Calculated properties

DFT-PBEsol predicts that Ge on the Sn site in rock salt stannous telluride (1 in 16) (remark: doubtful: the cells may differ in a second way, such as a distortion that only some of them made, so their differences needn't come from the stated change) has an a of 6.275 Å, an average distance from the impurity site to the 6 nearest atoms of 3.064 Å and a volumetric strain based on volume per atom of -0.158 %.
DFT-r2SCAN predicts that TaNb$_{2}$N$_{3}$ (No. 189) has an a of 5.109 Å, a c-axis length of 2.880 Å, a ρ of 10.43 g cm⁻³, an average nearest-neighbour interatomic distance of 2.221 Å and an average distance from Ta to its 6 nearest neighbors of 2.212 Å.